Ac2Cu2O2SeS [Imma] by HSE06 -> energy of mixing from AcCuOS and AcCuOSe in the P4/nmm structure 0.853 meV/atom